Simulation summary

In the lab, Sb (amorphous, IV, explosive) shows a formation enthalpy of 2.54 kcal/mol (298 K, relative to crystalline Sb III). With r2SCAN+rVV10, we obtain for Sb (space group Im-3m) a formation energy of 0.32 eV per atom.

With r2SCAN meta-GGA, we obtain for MgCuAgBe3 (space group R3m) a formation energy of -0.07 eV per atom.

With r2SCAN meta-GGA, we obtain for Cs$_{2}$BeMn$_{2}$Se$_{4}$ (space group P4$_{2}$/nnm) a formation energy of -1.17 eV per atom.

Calculations on hcp FeH (space group P63/mmc) with DFT (PBE) yield a formation energy of 0.01 eV per atom.